DFT results

Compound, Symmetry, Functional, Remark, Result
tetragonal Na3Li4Cu18, No. 123, DFT (r2SCAN), -, energy of formation 0.0 eV/atom
orthorhombic CsLiTiSe3, No. 36, r²SCAN+rVV10, -, energy of formation -1.4 eV/atom
RbNaI2, R-3m, r²SCAN+rVV10, -, calculated band gap 4.3 eV
Nd2ThN3, I4/mmm, "PBEsol, Reuss's bound at 300 K", -, Reuss bulk modulus at 300 K by PBEsol 159.5 GPa
trigonal CdIBr, No. 156, r²SCAN+D4, -, energy of formation -0.9 eV/atom
rhombohedral K2Pd3Te4, No. 166, r²SCAN+rVV10, -, "lowest optical vibration 56 cm⁻¹; highest vibration at Γ, with the longitudinal shift 217 cm⁻¹"
rhombohedral ReSbO6, No. 148, "r²SCAN, of the electrons alone, at long wavelengths", -, refractive index 2.468; birefringence 0.057
Be2AlF7, P63/m, "r²SCAN, of the electrons alone, at long wavelengths", -, birefringence 0.006; refractive index 1.319
rhombohedral LiLa2FeO6, No. 148, "r²SCAN+U, at 0 K, by one route", -, spontaneous polarisation 0.0 μC/cm²
NaPbLaCl6, P-6, r²SCAN+rVV10, -, calculated least direct gap 4.21 eV
trigonal RbScW2O8, No. 164, hybrid DFT (HSE06), without LO-TO splitting, top optical phonon 1036 cm-1
cubic Na2PtH6, No. 225, r²SCAN+rVV10, -, density 4.38 g/cm³; cohesive energy 2.92 eV/atom
orthorhombic HfSnO4, No. 65, hybrid DFT (HSE06), -, net moment 0.0 μB/atom
monoclinic LaAgF4, No. 11, hybrid DFT (HSE06), -, calculated band gap 4.7 eV
monoclinic LiZr2N3, No. 12, DFT (r2SCAN), -, net moment 0.0 μB/atom
tetragonal BaZnAl2Si, No. 107, DFT (r2SCAN), -, net moment 0.0 μB/atom